Task: estimate the r²SCAN result for intermetallic CaLaIrCu [Amm2].
Answer: average Bader charge of Ca 1.33 e, average Bader charge of La 1.34 e, average Bader charge of Ir -1.78 e and average Bader charge of Cu -0.89 e